Calculated properties

crystal; space group; system; method; remark; result
HfO2; Pca21; Ta on Hf's site next to Y on Hf's site, charge +1, spin 1/2, about C1 symmetry, nucleus: Hf with 7 O at 2.05 to 2.21 Å, 2.15 Å from the atom with the most spin; r2SCAN on HSE06 geometries; the electron may be partly the host's own; atomic spin population (Voronoi partitioning) -0.016 electrons
W₂C; P-31m, #162; N bound to the C vacancy, lowest-energy V_C site, N neighbors: 6 W, incl. E_f(V_C), μ_N from N₂(g), μ_C from pure C; r2SCAN+rVV10 on rescaled r2SCAN geometries; not checked against measurements; "heat of solution without zero-point correction -0.24 eV; solution energy including r2SCAN zero-point energy -0.22 eV"
the reaction CH3CH(CH3)OH* → CH3CH(CH3)O* + H* on Ru(0001) precovered with 5.9 Cl per nm²; -; 1.02 nm² cell; rev-vdW-DF2; this method missed its lab check on clean surfaces' barriers; "activation barrier relative to the adsorbed reactant 0.98 eV; coverage-induced shift of the transition-state energy from its clean-surface value, both relative to the gas phase 0.22 eV"
In-Ga-Zn oxide (amorphous, 1:3:6 metal atomic ratio); -; "Zn atom (bonded to 4 O; 2.95 Å from the defect) at an O vacancy holding two H (charge 0; as two H on metals; the missing O was bonded to 3 In and 1 Zn; nearest metals Zn at 2.3 Å, In at 2.3 Å, In at 2.4 Å, In at 2.5 Å and In at 3.0 Å)"; HSE06 on r2SCAN geometries; "such values missed their lab check; a learned potential made the glass"; ⁶⁷Zn NMR quadrupolar coupling parameter C_Q 23.6 MHz
SiO₂ film on the Si(001) substrate in model 3; -; "regular Si-Si bond with added NH (charge 0; 1.2 Å into the Si from the interface; nearest its centre are N at 0.2 Å, H at 1.1 Å and Si at 1.6 Å) in a stack"; PBEsol on HSE06 geometries; "atoms' shifts narrowly missed their lab check; one small model of the interface"; "defect-induced initial-state Si 2p core-level shift for one atom 3.8 Å from the defect center 0.01 eV; defect-induced initial-state Si 2p core-level shift for one atom 3.9 Å from the defect center 0.02 eV; mean initial-state Si 2p core-level shift (CLS) in binding energy due to the defect for 2 atoms at 4.0 Å from its centre 0.13 eV; defect-induced initial-state O 1s core-level shift for one atom 4.2 Å from the defect center 0.11 eV; defect-induced initial-state Si 2p core-level shift for one atom 4.3 Å from the defect center 0.06 eV; defect-induced initial-state Si 2p core-level shift for one atom 4.8 Å from the defect center -0.03 eV"
reaction Al(dmap)(CH3)* → Al(CH3)* + dmap* on Al/Cu-terminated η2-CuAl(001) (axes b < c < a); -; dmap: 1-dimethylamino-2-propoxide; harmonic transition-state theory on optB88-vdW//rev-vdW-DF2; "the same calculation in rev-vdW-DF2 missed its lab check on barriers; DFT didn't follow the whole path"; "base-10 logarithm of the forward reaction rate constant in s⁻¹ at 200 °C 4.4; base-10 logarithm of the forward reaction rate constant in s⁻¹ at 300 °C 6.0; base-10 logarithm of the forward reaction rate constant in s⁻¹ at 400 °C 7.1; common logarithm of the rate constant of the back reaction in s⁻¹ per site, at 300 °C and unit coverages 7.8"
amorphous In-Zn oxide (In:Zn = 1:2); -; "O atom (bonded to 2 In and 2 Zn; 2.67 Å from the defect) at an O vacancy (charge 0; the missing O was bonded to 4 Zn; nearest metals Zn at 1.6 Å, Zn at 1.7 Å, Zn at 1.8 Å, Zn at 2.4 Å and Zn at 3.4 Å)"; LAK on r2SCAN geometries; "such values missed their lab check; a learned potential made the glass"; oxygen-17 quadrupolar coupling C_Q -1.67 MHz
nitrogen on the oxygen site near the interface of a-SiO₂ on a-InGaZnO₄; -; at a depth of 6.5 Å in amorphous InGaZnO₄ from interface 1; DFT-HSE06; "one site in one model; one charge is only metastable; the glass itself may hold the carrier; includes a wider rearrangement of the stack; an unsure charge correction; this method missed its lab check"; Et − Ev (+4/+3), a-InGaZnO₄ 2.88 eV
Ni(iPr-dad)2 adsorbed on Ni/Si-terminated NiSi(111) precovered with 1.3 N(CH3)2 per nm²; -; 1.54 nm² cell, iPr-dad: 1,4-diisopropyl-1,4-diazabutadiene; r2SCAN+rVV10//rev-vdW-DF2; the same calculation in rev-vdW-DF2 missed its lab check on clean surfaces; "binding energy to the surface (negative if bound) -1.88 eV; ΔE_ads relative to the clean surface (positive = weaker adsorption) 0.22 eV"
Mo(110) (clean); -; "band of the bend of CH bonded to two C and Mo (the 5th highest in wavenumber of 6 such; one mode per cell) at the reacting site after the step aniline → NHPh* + H* (aniline dissociates at a bond to H), 1.1 nm² surface cell"; r2SCAN+rVV10; "such values missed their lab check in r2SCAN+rVV10; the product may have lower forms"; harmonic wavenumber 822 1/cm
α-cristobalite SiO₂(101) with a single-silanol surface concentration of 4.9 × 10¹⁴ cm⁻²; -; "reaction La-O-H* + Zr(NMe2)4 → La-O-Zr(NMe2)3* + HNMe2 (next cycle's ligand exchange; following O-H* + LaCp3 → O-La(C5H5)2* + CpH and then O-La(C5H5)2* + H2O → O-La(C5H5)(OH)* + CpH and then O-La(C5H5)(OH)* + H2O → O-La(OH)2* + CpH; the grafted La is bonded to two O and two OH of the surface), cell area 1.63 nm²"; RPBE//r2SCAN+rVV10; "not checked against measurements; the starting surface has a lower form"; "net energy change from isolated reactants to isolated products -0.88 eV; energy change on going from infinitely separated reactants to surface-bound products, before any desorb -1.28 eV; desorption energy of the gas-phase product 0.40 eV"
β-Si₃N₄(0001) surface terminated with 6.0 NH₂ and 6.0 NH per nm²; -; band of the N-H stretch of weakly hydrogen-bonded NH bonded to two Si (2 modes per cell) at the reacting site before the step N-H* + SiCl4 → N-SiCl3* + HCl, 1.5 nm² surface cell; r2SCAN+rVV10; "such values missed their lab check in r2SCAN+rVV10; rough for a hydrogen-bonded group"; anharmonic wavenumber ν̃_anh (Morse approximation) 3222 1/cm
monoclinic ZrO2; P21/c; Os on Zr's site, charge -3, spin 1/2, about C1 symmetry, nucleus: O with 2 Zr at 2.03 to 2.18 Å and 1 Os at 2.09 Å, 2.09 Å from the atom with the most spin; DFT-HSE06; this charge is never the stable one; "¹⁷O A-tensor eigenvalue of smallest magnitude -0.25 MHz; intermediate-magnitude principal value of the ¹⁷O hyperfine tensor 2.63 MHz; largest-magnitude principal value of the ¹⁷O hyperfine tensor 3.94 MHz; core spin-polarisation contribution to A_iso(¹⁷O) 0.41 MHz"
a-GaZnO (Ga:Zn = 2:1); -; "Ga atom (bonded to 4 O; to 5 O without the defect; 3.33 Å from the defect) at interstitial H (charge -1; as a hydroxyl; nearest metals Ga at 2.4 Å, Zn at 2.5 Å, Zn at 3.1 Å, Ga at 3.1 Å and Zn at 3.2 Å)"; LAK on r2SCAN geometries; "such values missed their lab check; a learned potential made the glass; it may ionize in a larger cell; metals trap two of the electrons; the sign means little, as η is near 1"; C_Q (e²qQ/h) of ⁷¹Ga 5.3 MHz
reaction Hf(cyclo[CCHCHCHCH])Cp(NH)Cl* → Hf(cyclo[CCHCHCHCH])CpCl* + NH* on Hf/N-terminated HfN(100); -; -; r2SCAN+rVV10//rev-vdW-DF2; this method puts whole depositions too far uphill; reaction energy for separately adsorbed reactants and products 1.03 eV
N on O's site in amorphous Ga-Zn oxide (Ga:Zn = 1:1); -; Fermi level at the conduction band minimum, against ½N2 and ½O2; DFT-r2SCAN; "a learned potential made the glass; not checked against measurements, and a related check on crystals missed; a single hole may be bound too weakly"; formation energy spread (1σ) over sites at charge 0 0.16 eV
an O dangling bond (backed by one Si) near the interface of SiO2 on Si0.5Ge0.5(001) strained to Si; -; 5.3 Å into the amorphous SiO2 from interface 1, total charge 0, reaction: O-H + H′2 → O-H′ + HH′; r2SCAN+rVV10; "one path at one site in one model; the same calculation in HSE06 missed its lab check"; transition-state energy relative to the isolated neutral passivated site and gas-phase H₂ 2.78 eV
one zirconium atom incorporated on the titanium sublattice of Al₃Ti at 4.0 Å below the aluminum-terminated (110) face; -; -; RPBE on rescaled rev-vdW-DF2 geometries; the same calculation in rev-vdW-DF2 missed its lab check on pure metals; substitution energy of Zr for Ti relative to bulk Zr and bulk Ti -0.12 eV
a-InGaO (In:Ga = 2:1); -; "In atom (bonded to 6 O; to 5 O without the defect; 2.65 Å from the defect) at interstitial H (charge -1; as a hydroxyl; nearest metals In at 2.5 Å, Ga at 2.6 Å, In at 2.6 Å, In at 2.7 Å and In at 3.3 Å)"; LAK on r2SCAN geometries; "such values missed their lab check, which had only other elements; a learned potential made the glass; metals trap two of the electrons, and in HSE06 such forms are almost never as stable as charge +1"; C_Q (e²qQ/h) of ¹¹⁵In -165 MHz
α-Al₂O₃; R-3c, #167; nitrogen–vacancy complex (NO–VO), total spin moment of 0 μB in the +3 charge state and 1 μB in the +2 charge state, with a metastable structure in the +3 charge state; DD-r2SCAN; -; "(+3/+2) level relative to the valence band maximum 1.60 eV; (+3/+2) level's depth below the conduction band minimum 8.55 eV"
(V_N + F) near the interface of GaN(0001) with overlying Al₂SiO₅; -; Ga-face GaN(0001)/Al₂SiO₅, interface no. 1, 1.5 Å on the GaN side; TASK; "one site in one model; its depth differs with its charge; the same calculation in HSE06 missed its lab check"; thermodynamic charge transition level ε(+2/0) referenced to the GaN valence band maximum 1.80 eV
Ir(111) (clean); -; band of the antisymmetric Ir-O stretch of O bonded to three Ir (2 modes per cell) at the reacting site after the step MoO2Cl2 → MoOCl2* + O*, 1.0 nm² surface cell; r2SCAN+rVV10; "not checked against measurements; the product may have lower forms"; integrated IR absorption intensity per cell, polarised along the surface normal 0.0 km/mol
reaction Rh(CH₃C(O)CHC(CH₂)O)(acac)2* → Rh(acac)2* + CH₃C(O)CHC(CH₂)O* on Rh(100); -; acac: acetylacetonate; harmonic transition-state theory on rev-vdW-DF2; "this method missed its lab check on barriers; close to its periodic image, so may depend on the cell's size; the barrier may be too low, as DFT didn't follow the whole path"; "base-10 logarithm of the forward reaction rate constant in s⁻¹ at 200 °C 2.9; base-10 logarithm of the forward reaction rate constant in s⁻¹ at 300 °C 4.7; base-10 logarithm of the forward reaction rate constant in s⁻¹ at 400 °C 5.9; common logarithm of the rate constant of the back reaction in s⁻¹ per site, at 300 °C and unit coverages 2.5"
F on O's site in amorphous In-Ga-Zn oxide (In:Ga:Zn = 1:1:4); -; -; HSE06 (relaxed in HSE06); "a learned potential made the glass; not checked against measurements; the sites that gave a value needn't be typical"; standard deviation over sites of the Fermi level, counted upwards from the conduction band minimum, at which the ion takes two electrons and parts into a neutral O vacancy and a distant ion (charge +1) 0.20 eV